Relaxed structures from a DFT study of an N vacancy near the interface of SiO2 on GaN(1-100)

They can include metastable forms and reference structures, such as a clean host or a free molecule. Learned potentials proposed many of the starting structures, and made any amorphous part.

A periodic cell (Ga160H8N159O140Si70, charge +2, net moment 1 μB), relaxed in HSE06:
537
Lattice="12.7344 10.3688 0 -12.7344 10.3688 0 -0.7418 0.9081 25.2844" pbc="T T T"
N -1.845 4.699 0.423
N -1.839 15.07 0.425
Ga -1.831 2.724 0.589
N 4.577 4.837 0.639
Ga -1.805 7.935 0.643
Ga 1.392 8.045 0.601
N 10.853 9.886 0.643
N -11.27 10.033 0.605
N 1.462 10.034 0.605
Ga -1.828 13.098 0.596
N 4.57 15.203 0.632
Ga 1.394 18.412 0.607
Ga 1.405 2.791 0.681
N -5.026 4.61 0.703
N 1.396 4.745 0.668
Ga -5.002 8.018 0.689
Ga 7.743 8.017 0.692
N -1.882 9.889 0.651
Ga 1.404 13.164 0.686
N -5.018 14.977 0.703
N 1.395 15.115 0.675
Ga -1.8 18.302 0.653
Ga -8.186 8.054 0.801
Ga 4.554 8.059 0.802
N -8.111 10.009 0.829
N 4.621 10.012 0.832
Ga -8.139 13.247 0.801
Ga 4.592 13.247 0.802
N -5.036 9.986 0.906
N 7.697 9.984 0.906
Ga -5.001 13.064 0.939
Ga 7.729 13.064 0.935
Ga -0.215 0.235 1.489
Ga -3.402 5.361 1.536
Ga -0.255 5.422 1.457
Ga -0.216 10.609 1.49
Ga -3.394 15.731 1.543
Ga -0.252 15.794 1.47
N -0.224 2.186 1.57
Ga -6.569 5.425 1.648
Ga 6.176 5.424 1.648
Ga 2.969 5.479 1.585
N -3.396 7.311 1.619
N -0.187 7.375 1.582
N -0.222 12.557 1.579
Ga 2.968 15.849 1.593
N -3.39 17.679 1.63
N -0.184 17.745 1.594
N -6.577 7.368 1.688
N 2.92 7.42 1.668
N 6.163 7.368 1.683
Ga -9.747 10.648 1.686
Ga -3.388 10.582 1.718
Ga 9.348 10.578 1.714
Ga 2.986 10.652 1.686
N -3.329 12.525 1.729
N 9.401 12.522 1.721
N -9.752 12.6 1.681
N 2.98 12.601 1.688
N 2.92 17.789 1.678
Ga -6.587 10.634 1.833
Ga 6.149 10.638 1.832
N -6.619 12.573 1.833
N 6.112 12.575 1.835
N -0.233 4.785 3.344
Ga -0.226 2.819 3.403
N -3.394 4.774 3.414
N 2.973 4.809 3.431
Ga -3.395 7.973 3.446
Ga -0.207 8.009 3.405
N -0.208 9.973 3.376
Ga -0.224 13.196 3.412
N -3.384 15.145 3.423
N -0.229 15.157 3.355
N 2.97 15.181 3.44
Ga -0.202 18.376 3.423
N -0.208 20.341 3.375
Ga -3.368 2.82 3.51
Ga 2.969 2.851 3.493
Ga -9.793 8.025 3.5
Ga -6.579 8 3.519
Ga 2.943 8.027 3.484
Ga 6.168 8.002 3.509
Ga 9.353 7.971 3.462
N -3.383 9.93 3.526
N 9.35 9.929 3.523
N -9.767 9.983 3.5
N 2.966 9.983 3.501
Ga -3.362 13.193 3.518
Ga 2.967 13.227 3.5
N -6.575 15.17 3.494
N 6.149 15.173 3.496
N -6.583 9.95 3.612
N 6.148 9.95 3.611
Ga -6.58 13.22 3.601
Ga 6.148 13.224 3.603
Ga -1.797 5.415 4.324
Ga 1.35 5.425 4.314
Ga -1.787 15.791 4.345
Ga 1.352 15.801 4.338
N -1.776 2.18 4.403
N 1.356 2.206 4.372
Ga -4.97 5.423 4.384
Ga 4.553 5.439 4.381
N -8.194 7.391 4.43
N -4.971 7.369 4.423
N -1.784 7.366 4.367
N 1.354 7.379 4.396
N 4.543 7.386 4.407
N 7.763 7.368 4.425
Ga -11.382 10.616 4.361
Ga -1.773 10.599 4.37
Ga 1.351 10.626 4.355
Ga 4.541 10.624 4.446
Ga 7.771 10.598 4.446
Ga 10.962 10.59 4.372
N -1.771 12.553 4.416
N 1.356 12.578 4.385
N 7.773 12.558 4.449
Ga -4.962 15.791 4.388
Ga 4.546 15.815 4.4
N -1.778 17.74 4.394
N 1.356 17.752 4.417
Ga -8.193 10.615 4.451
Ga -4.963 10.598 4.45
N -8.195 12.572 4.454
N -4.956 12.558 4.453
N 4.536 12.575 4.462
Ga -1.803 2.824 6.22
Ga 1.362 2.829 6.2
N -4.977 4.79 6.234
N -1.81 4.784 6.186
N 1.362 4.791 6.179
N 4.566 4.797 6.229
Ga -1.814 8.017 6.182
Ga 1.367 8.029 6.205
Ga 4.574 8.028 6.221
N -11.366 9.978 6.211
N -1.783 9.966 6.225
N 1.366 9.976 6.211
N 10.947 9.966 6.223
Ga -1.793 13.206 6.235
Ga 1.362 13.215 6.214
N -4.971 15.159 6.238
N -1.796 15.159 6.206
N 1.364 15.166 6.199
N 4.557 15.171 6.246
Ga -1.78 18.379 6.231
Ga 1.371 18.388 6.247
Ga -8.188 8.021 6.265
Ga -4.983 8.014 6.253
Ga 7.764 8.014 6.253
N -8.185 9.973 6.274
N -4.97 9.966 6.283
N 4.544 9.972 6.274
N 7.756 9.965 6.277
Ga -8.174 13.209 6.26
Ga -4.964 13.204 6.269
Ga 4.553 13.22 6.271
Ga 7.763 13.204 6.264
N -0.218 2.194 7.142
Ga -3.385 5.422 7.144
Ga -0.228 5.411 7.098
Ga 2.956 5.421 7.092
N -0.212 7.368 7.141
N 2.954 7.378 7.15
Ga -0.206 10.623 7.135
Ga 2.945 10.629 7.136
N -9.782 12.571 7.136
Ga -6.568 15.798 7.145
Ga -0.216 15.801 7.149
Ga 2.949 15.809 7.141
Ga -0.208 20.97 7.145
N -6.584 7.385 7.176
N -3.365 7.379 7.162
N 6.14 7.384 7.173
Ga -9.786 10.608 7.152
Ga -6.582 10.612 7.158
Ga -3.369 10.613 7.158
Ga 6.153 10.617 7.155
Ga 9.362 10.608 7.152
N -6.57 12.572 7.167
N -3.373 12.566 7.19
N -0.213 12.564 7.164
N 2.948 12.57 7.153
N 6.16 12.571 7.169
N 9.353 12.566 7.182
Ga -3.375 15.795 7.154
Ga 6.163 15.803 7.151
N -3.372 17.747 7.163
N -0.2 17.753 7.208
N 2.953 17.761 7.208
N 2.967 4.808 8.942
Ga -0.32 8.049 8.907
Ga 3.08 8.065 8.918
Ga -0.241 2.807 8.96
N -3.384 4.794 8.995
N -0.245 4.796 8.958
Ga -6.591 8.025 9.009
Ga -3.383 8.025 8.984
Ga 6.158 8.028 9.002
N -9.776 9.988 8.99
N -6.585 9.977 8.986
N -3.367 9.976 9.004
N -0.202 9.952 8.992
N 2.956 9.962 8.986
N 6.141 9.971 8.985
N 9.349 9.979 8.99
Ga -9.761 13.183 8.951
Ga -6.564 13.219 8.989
Ga -3.386 13.212 9.022
Ga -0.216 13.207 8.987
Ga 2.957 13.211 8.972
Ga 6.165 13.221 8.99
Ga 9.336 13.207 9.013
N -6.572 15.178 8.996
N -3.379 15.161 9.004
N -0.217 15.162 8.999
N 2.951 15.167 8.98
N 6.17 15.173 8.998
Ga -3.364 18.392 8.988
N -0.203 20.348 8.988
Ga -0.18 18.395 9.054
Ga 2.957 18.406 9.057
Ga 1.362 5.3 9.833
N -1.806 2.208 9.937
N 1.368 2.208 9.853
Ga -4.968 5.413 9.942
Ga 4.56 5.444 9.881
N -4.961 7.368 9.876
N 7.754 7.369 9.87
Ga -11.354 10.588 9.933
Ga -8.18 10.605 9.907
Ga -4.998 10.638 9.872
Ga -1.79 10.62 9.93
Ga 1.385 10.551 9.945
Ga 4.566 10.614 9.91
Ga 7.74 10.636 9.875
Ga 10.944 10.61 9.905
N 1.373 12.518 9.875
N -8.165 12.576 9.872
N 4.564 12.563 9.872
Ga -4.964 15.783 9.935
Ga 1.369 15.838 9.913
Ga 4.556 15.823 9.876
Ga -1.82 5.404 9.951
N -8.182 7.405 9.983
N -1.75 7.368 9.97
N 4.501 7.401 10.005
N -4.991 12.593 9.953
N -1.793 12.569 9.953
N 7.738 12.592 9.955
Ga -1.801 15.793 9.953
N -1.782 17.746 9.953
N 1.401 17.782 10.082
Ga 1.377 2.876 11.636
Ga 1.387 13.258 11.637
N 4.541 4.844 11.69
N 1.365 4.915 11.675
Ga 7.767 8.048 11.654
Ga -4.952 8.051 11.658
N -8.199 9.98 11.725
N -5.009 9.996 11.67
N 4.543 9.984 11.729
N 7.723 9.991 11.673
N 10.954 9.964 11.721
Ga -8.182 13.241 11.672
Ga 4.57 13.241 11.669
N 1.362 15.21 11.724
N 4.566 15.19 11.682
Ga -1.798 2.851 11.774
N -4.94 4.795 11.808
N -1.835 4.804 11.798
Ga -8.157 8.043 11.847
Ga -1.748 8.009 11.804
N 1.4 9.91 11.776
N -11.342 9.951 11.757
N -1.765 9.958 11.766
Ga -5.024 13.224 11.812
Ga -1.792 13.243 11.783
Ga 7.719 13.219 11.818
N -4.955 15.165 11.795
N -1.827 15.181 11.811
Ga -1.772 18.382 11.775
Ga 4.558 8.065 11.884
Ga 1.415 18.396 12.017
N -9.788 12.629 12.516
N 2.961 12.621 12.527
N -0.16 2.166 12.603
N -6.476 7.353 12.612
N 6.228 7.355 12.623
Ga -3.423 10.615 12.586
Ga 9.334 10.592 12.586
N -3.394 12.54 12.637
N -0.152 12.53 12.617
N 9.34 12.525 12.639
N -3.416 17.807 12.645
Ga -0.224 5.353 12.737
Ga 2.972 5.46 12.668
N -3.39 7.452 12.678
Ga -9.77 10.633 12.718
Ga -6.602 10.569 12.665
Ga -0.196 10.596 12.677
Ga 6.157 10.568 12.677
Ga 3.006 10.681 12.701
N -6.645 12.535 12.724
N 6.098 12.526 12.729
Ga -6.586 15.766 12.655
Ga 2.988 15.804 12.656
Ga 6.149 15.767 12.659
Ga -0.198 20.923 12.689
Ga -3.393 5.458 12.834
Ga -0.212 15.746 12.766
Ga -3.398 15.828 12.815
Ga 1.404 8.325 12.87
N -0.236 17.701 12.909
N -0.278 7.264 12.995
N 3.105 17.756 13.101
N 3.106 7.412 13.264
H -3.373 12.808 13.622
H 9.374 12.786 13.625
O 2.825 4.474 14.143
Si 0.039 2.76 14.246
O -0.17 4.34 14.235
O 0.139 9.407 14.177
O 6.081 9.549 14.189
O -6.645 9.558 14.181
O -3.595 9.833 14.186
O 9.169 9.792 14.182
H 2.863 10.198 14.152
H -9.83 10.314 14.204
Si -9.852 13.257 14.163
Si 2.907 13.261 14.173
O -6.764 14.803 14.177
O 2.882 14.839 14.155
O 5.991 14.792 14.181
Si -6.37 7.99 14.257
Si 6.39 7.987 14.274
Si -3.538 8.243 14.27
Si 0.053 13.126 14.26
Si -6.98 13.233 14.334
Si 5.766 13.225 14.34
O -0.21 14.696 14.259
Si -3.502 18.57 14.252
O -0.213 19.994 14.259
Si -0.572 18.459 14.518
O -3.232 5.107 14.615
Si -0.605 7.985 14.602
O -3.333 15.436 14.588
O 1.508 2.299 14.775
O 1.529 12.677 14.785
O 4.279 12.734 14.815
O -8.47 12.766 14.813
O -7.524 7.09 14.935
O -4.911 7.643 14.896
O 7.848 7.629 14.888
Si 3.634 17.867 14.893
O -2.118 18.139 14.928
O -1.085 1.932 15.046
O 5.276 7.077 15.01
Si 3.708 7.462 15.014
O -2.149 7.919 15.018
O -1.018 12.205 15.046
O -6.069 12.55 15.439
O 6.668 12.543 15.451
O -9.036 8.929 15.685
O 3.723 8.916 15.748
O 0.117 7.277 15.833
O 2.85 16.829 15.838
O 0.167 17.768 15.761
O 2.91 6.424 15.94
Si -3.355 4.732 16.179
Si -3.403 15.066 16.152
O -4.818 4.151 16.5
O -2.419 13.825 16.452
O -4.865 14.527 16.548
Si -1.361 2.296 16.597
O -2.335 3.551 16.585
Si -1.4 12.619 16.568
Si 7.293 13.086 16.835
Si -5.497 13.089 16.851
O 8.28 11.865 17.116
O -4.535 11.86 17.184
O 0.041 2.717 17.258
O -3.092 5.887 17.273
Si -8.833 9.17 17.298
O -0.049 13.113 17.279
O -3.062 16.181 17.262
Si 3.915 9.179 17.357
O -2.004 11.352 17.352
O 10.787 11.402 17.402
Si 0.102 17.963 17.385
Si 0.115 7.545 17.456
Si 2.788 16.788 17.473
Si 2.823 6.409 17.575
O 0.449 9.122 17.562
O 0.407 19.536 17.588
O -9.937 10.297 17.654
O 2.807 10.309 17.687
O 1.248 16.956 17.927
O 1.273 6.561 18.002
O -9.101 7.711 17.958
O 3.641 7.726 18.034
O -7.446 9.63 18.016
O 5.307 9.639 18.045
O -6.494 13.335 18.076
O 6.347 13.322 18.101
O 3.424 15.467 18.139
O 3.467 5.101 18.248
Si -3.388 11.447 18.196
Si 9.371 11.442 18.188
O -1.249 17.662 18.19
O -1.234 7.287 18.266
Si -11.288 9.992 18.493
Si 1.441 9.985 18.494
Si -2.603 16.9 18.629
Si -2.614 6.542 18.666
Si 0.436 2.507 18.811
O -3.716 10.039 18.83
O 9.017 10.02 18.778
Si 0.42 12.877 18.808
O 0.761 11.322 19.023
O 1.646 3.475 19.108
O -11.912 11.341 19.07
O 1.677 13.793 19.055
O -3.794 17.878 19.107
O -3.79 7.524 19.156
O -3.258 12.629 19.29
O 9.421 12.593 19.323
Si 3.113 14.396 19.324
Si 3.102 4.007 19.4
O -8.596 13.155 19.45
O 4.182 13.202 19.382
Si -7.006 12.926 19.544
Si 5.758 12.931 19.544
Si 5.646 9.848 19.646
Si -7.102 9.851 19.614
O -0.786 2.94 19.748
O 1.835 9.024 19.702
O 1.848 19.379 19.684
Si 8.567 8.895 19.827
O -6.676 11.389 19.848
O -0.742 13.317 19.816
Si -4.185 8.909 19.863
O 6.041 11.39 19.88
O -2.297 15.984 19.95
O -2.308 5.596 19.959
O -5.797 8.981 20.062
O 6.958 8.981 20.069
Si -2.133 2.386 20.423
Si -2.12 12.772 20.435
O 4.322 9.54 20.549
O -8.419 9.572 20.532
O -6.335 13.792 20.742
Si -9.811 8.781 20.846
O 6.402 13.779 20.766
O 3.101 15.059 20.787
O 3.1 4.655 20.867
O 3.289 7.217 20.918
Si 2.918 8.767 20.855
O 10.911 11.273 20.949
O 3.324 17.61 20.92
O -1.853 11.285 20.968
O -4.572 5.324 21.175
O 5.46 5.81 21.232
O -3.313 9.103 21.229
O 9.449 9.089 21.186
O -4.575 15.709 21.161
O 5.468 16.171 21.225
Si -2.976 5.062 21.343
Si -2.976 15.454 21.33
O -2.646 3.482 21.484
Si 3.865 5.878 21.548
O -2.658 13.87 21.48
Si -6.047 15.162 21.545
Si 3.87 16.25 21.523
Si 6.688 15.154 21.556
O -0.676 8.994 21.779
Si -2.022 9.915 21.802
O -0.666 19.35 21.781
Si -2.008 20.275 21.784
O 2.064 9.145 22.161
O -10.668 9.153 22.152
O -2.394 5.739 22.728
O -2.393 16.125 22.719
Si 0.581 9.289 22.794
Si 0.588 19.654 22.796
O 3.48 5.798 23.127
O -12.421 10.868 23.125
O 0.317 10.874 23.12
O 3.482 16.155 23.104
O -6.029 15.054 23.169
O 6.697 15.052 23.179
O -2.204 10.422 23.319
O 10.518 10.419 23.296
O -4.519 11.041 23.834
O 8.21 11.037 23.832
O -7.304 11.072 23.894
O 5.426 11.068 23.896
O -10.104 11.262 23.853
O 2.629 11.261 23.855
O -4.467 6.61 23.963
O -4.46 16.978 23.963
Si -2.862 6.458 24.109
O -7.111 6.82 24.141
O 5.634 6.82 24.145
Si -2.856 16.831 24.109
O 0.545 8.429 24.156
O 0.556 18.796 24.16
Si -5.84 5.859 24.257
Si -2.988 11.404 24.29
Si 9.745 11.397 24.28
Si -11.637 11.656 24.263
Si 1.096 11.659 24.263
Si -5.831 16.224 24.255
O -2.645 2.59 24.368
O 0.787 2.847 24.368
Si 4.044 6.625 24.378
O -2.291 7.912 24.375
O -2.641 12.965 24.375
O 0.787 13.219 24.373
Si 4.033 16.984 24.364
O -2.286 18.284 24.381
O -9.266 8.09 24.527
O 3.481 8.101 24.528
H -5.705 8.735 24.46
H 7.047 8.731 24.463
Si -5.872 11.538 24.546
Si 6.86 11.534 24.545
Si -8.702 11.67 24.503
Si 4.031 11.67 24.504
O -8.654 13.262 24.549
O 4.077 13.261 24.551
O -5.778 13.109 24.663
O 6.949 13.105 24.662
H 0.687 5.988 24.987
H 0.684 16.361 24.995
